Simulation summary

We ran rVV10 on SiBi₄Se₇ in P-3m1, No. 164 and found that its volume is 28.5 Å³ per atom.

We ran r2SCAN meta-GGA on LaPtAlGe (lanthanum platinum aluminum germanide) in Cmcm, No. 63 and found that its energy of formation is -1.15 eV per atom.

When Y₂Ni₃MnGe₄ (yttrium nickel manganese germanide) in P-4m2, No. 115 (-2.4% biaxial strain in the (001) plane) is calculated with r2SCAN meta-GGA, the density of states within about 0.2 eV of the Fermi level is 0.435 states/eV per atom, the largest spin moment on one atom is 3.669 μB and the mean in-plane stress, positive in tension is -3.603 GPa.

We ran SCAN on L12 TiAl3 in Pm-3m and found that its density of states within about 0.2 eV of the Fermi level is 0.559 states/eV per atom and its mean Fermi velocity is 5.258 10⁵ m/s.

When HfTa₄C₃N in Cm, No. 8 is calculated with rev-vdW-DF2, the density of states within about 0.2 eV of the Fermi level is 0.435 states/eV per atom.

When TiTa₂Se₄ (titanium tantalum selenide) in C2/m, No. 12 is calculated with PET-OMat-S (machine-learned potential), the volume is 19.8 Å³ per atom.

When Be₂SbN₃ in Cmc2₁, No. 36 is calculated with r2SCAN meta-GGA, the mean electron mass is 0.32 electron masses.

We ran DFT (PBEsol) on Mg₂VPN₄ in Fmm2, No. 42 and found that its net moment is 0.00 μB per atom.